DFT results

We ran RPBE + harmonic transition-state theory on rescaled r²SCAN geometries and vibrations on C migration by the interstitial mechanism in Nb (Im-3m) (remark: the same calculation in r2SCAN missed its lab check on diffusivities) and found that its common logarithm of the diffusion constant in m² s⁻¹ at 100 °C is -24.6, its common logarithm of the diffusion constant in m² s⁻¹ at 400 °C is -16.6, its common logarithm of the diffusion constant in m² s⁻¹ at 800 °C is -12.8, its apparent activation energy of the diffusion coefficient at 400 °C is 1.34 eV and its log10 D<sub>0</sub> (D<sub>0</sub> in m²/s, T = 400 °C) is -6.6. We ran HSE06 on r²SCAN geometries on an O atom (bonded to 1 In, 1 Ga and 2 Zn; 3.37 Å from the defect) at an O vacancy holding one H (charge +1; as H on metal; the missing O was bonded to 3 In and 1 Ga; nearest metals In at 2.1 Å, In at 2.2 Å, Ga at 2.3 Å, In at 2.3 Å and Ga at 3.3 Å) in amorphous InGaZnO4 (remark: such values missed their lab check; a learned potential made the glass) and found that its nuclear quadrupole coupling constant C_Q of ¹⁷O is -3.13 MHz. When the reaction O-[C3H9Si]* + Mo(NtBu)2(NMe2)2 → O-Mo(NtBu)2(NMe2)* + [C3H9Si]NMe2 (Mo(NtBu)2(NMe2)2 = bis(tert-butylimido)bis(dimethylamido)molybdenum) at a full inhibitor layer of (dimethylamino)trimethylsilane (bound by SiMe3(NMe2) + H* → SiC3H9* + C2H7N; 2.8 per nm²) on amorphous SiO2 with 4.1 OH per nm² (1.45 nm² cell, gas at 10 Pa) is calculated with transition-state theory on HSE06-D3(BJ)//r²SCAN+rVV10 (remark: not checked against measurements; from a constrained structure, not a true saddle; one patch of a glass that a learned potential made; the slab has a lower form; with estimated vibrations), the log k (base 10, k in s⁻¹) for the surface reaction from the adsorbed state at 250 °C is -17.5. We ran PBEsol on r²SCAN+rVV10 geometries on a vacuum-separated ZrO<sub>2</sub> (100) slab containing 4 cation planes and constructed from the nonpolar orthorhombic structure (space group Pbcn) (indexing cell: 5.0 × 5.6 × 5.2 Å, adsorbates: none) (remark: not checked against measurements; the Pbcn crystal isn't quite a minimum; the film left that phase as it relaxed, and what it became depends on the search) and found that its surface excess energy per unit area relative to the parent crystal, averaged over both sides is 1.373 J m-2, its energy measured from that of the bulk P21/c monoclinic structure is 782.9 meV per cation and its magnitude of the vacuum-level step across the film is 0.00 eV. When the reaction Si-CH3 + HBr → Si-Br + CH4 of one molecule with one Si-CH3 bond in hydrogenated amorphous silicon carbonitride (a-SiCN:H, 39 at.% H, Si<sub>36</sub>N<sub>22</sub>C<sub>28</sub>H<sub>54</sub> cell) (minimum from a search over such bonds) is calculated with PBE0-D3(BJ) on r²SCAN+rVV10 geometries (remark: barely checked against measurements; the glass is a bond-switching model; probably about 0.2 eV too low, to judge by coupled cluster on molecules; a higher saddle may lie on the way), the transition state energy E<sub>TS</sub> (referenced to the free gas and pristine glass) is 0.47 eV. We ran HSE06 hybrid DFT on a complex of a vacancy on the N sublattice and a H interstitial defect in beta-silicon nitride (P6<sub>3</sub>/m) (charge +1, spin 1/2, on the N site with 3 Si at a mean 1.73 Å, about Cs symmetry, nucleus: Si with 3 N at 1.71 to 1.73 Å, with the most spin) (remark: this charge is never the stable one; the isotropic part lacks core polarization) and found that its isotropic part of the ²⁹Si hyperfine tensor is -328 MHz and its ²⁹Si dipolar hyperfine coupling T (A∥ = a<sub>iso</sub> + 2T) is -25.9 MHz. We ran optB88-vdW//rev-vdW-DF2 on the reaction CCCC* → CCC* + C* on Si-terminated NiSi2(111) (remark: not checked against measurements; the surface itself rearranges) and found that its ΔE<sub>r</sub> (each adsorbed species calculated separately) is 1.10 eV. We ran rev-vdW-DF2 on the band of the bend of OH bonded to two Hf (mixed with the skeletal bend at OH bonded to two Hf; symmetric Hf-O stretch of OH bonded to two Hf; the 5th highest in wavenumber of 5 such; 2 modes per cell) at the reacting site after the step O-H* + HfCl4 → O-HfCl3* + HCl on hydroxylated monoclinic HfO2(-111), with 2.3 terminal OH and 2.3 bridging OH per nm² (1.3 nm² cell) (remark: not checked against measurements; the product may have lower forms; less sure, as it couples to atoms that were held) and found that its IR band intensity per simulation cell (electric field along the surface normal) is 20 km/mol. When N<sub>2</sub>H<sub>4</sub> on the (110) surface of molybdenum is calculated with rev-vdW-DF2, the ΔE<sub>ZPE</sub> upon adsorption is 0.07 eV, the sum of net atomic Bader charges over the adsorbate is 0.03 e, the work function shift on adsorption at 1 adsorbate per 1.12 nm² is -1.08 eV and the wavenumber of the stiffest harmonic adsorbate mode is 3338 1/cm. We ran HSE06 ΔSCF on r²SCAN+rVV10 geometries on a C atom (bonded to 3 H and C) of intact adsorbed EtSH on bare InP (110) substrate (adsorbed at an areal density of 0.68/nm²) (remark: its lab check passed, but had no case like this) and found that its binding energy E<sub>b</sub> of the carbon 1s level with respect to the vacuum level of the surface without adsorbates (calibrated to one measured line) is 290.26 eV. When a (201)-oriented surface of HfSi (hafnium monosilicide) (Pnma) (outer planes as cut: Si/HfSi/Hf/Hf at depths of 0.0/0.6/1.2/1.4 Å, axes: 6.9 × 3.8 × 5.2 Å) is calculated with optB88-vdW//rev-vdW-DF2 (remark: not checked against measurements), the surface energy σ is 2.3 J m-2. When a wurtzite-type GaN(0001) capacitor with N-terminated HfN(111) electrodes at zero bias (8 cation monolayers, single-domain state, abrupt contacts to rs-HfN strained onto the film) is calculated with r²SCAN+rVV10 (remark: not checked against measurements; an electrode reconstructed), the mid-film ε<sub>⊥</sub> (vs. bulk clamped to the film's in-plane lattice) is 0.0 %.